crystal  symmetry  theory  remark  top zone-centre optical mode [cm-1]
Ti7Mn2  C2/m  SevenNet-l3i5 (machine-learned potential)  without LO-TO splitting  305
rocksalt titanium carbide  -  PBEsol  without LO-TO splitting  539
Cd2Ga2Sn3  P-1  PBEsol  without LO-TO splitting  140
ordered In₀.₅Ga₀.₅Bi  P3m1, #156  PBEsol  without LO-TO splitting  174